Calculated properties

G0W0@ωB97X-D3(BJ)//ωB97X-D3(BJ) predicts that gaseous WCl (name: tungsten monochloride) (remark: not checked against measurements) has a binding energy of occupied level 7, counted from the highest, with levels of like energy grouped of 12.8 eV and a binding energy of occupied level 8, counted from the highest, with levels of like energy grouped of 23.9 eV.